CoPdRh2O6 in Cmmm, orthorhombic by r²SCAN+U => formation energy per atom -1.0 eV/atom
Ru2Rh4Pd in R-3m, rhombohedral by DFT (r2SCAN) => Ru 4d electron count per atom (filled states) 7.1, occupied Ru 4d band center relative to the Fermi level -3.28 eV, Rh 4d electron count per atom (filled states) 8.1, occupied Rh 4d band center relative to the Fermi level -3.11 eV, Pd 4d electron count per atom (filled states) 9.2, occupied Pd 4d band center relative to the Fermi level -3.05 eV
C18H17N3O in P21, monoclinic by r²SCAN+rVV10 => ΔE(VB1–VB2) 0.00 eV
Ti6Ga2N in I4/mmm, tetragonal by DFT (r2SCAN) => intraband plasma frequency 1.78 eV, rms band velocity at the Fermi level 1.74 ×10⁵ m/s, product of resistivity and mean free path 29.2 ×10⁻¹⁶ Ω m², lowest plasma frequency ωp 1.41 eV, maximum plasma frequency 1.94 eV, ρλ product along the best axis 25.4 ×10⁻¹⁶ Ω m²